Crystal, Case, Theory, Remark, Reaction energy (final less initial state) [eV]
silicon dangling bond with C_2O back-bonds near the interface of a SiO2 layer on 3C-SiC(001), "0.8 Å into the 3C-SiC from interface 1, total charge +1, reaction: Si-H + H in a bond of the channel → bare Si + H2", HISS, one path at one site in one model; the bonds that change differ from those named; an end point may not be fully relaxed; the same calculation in HSE06 missed its lab check, 0.40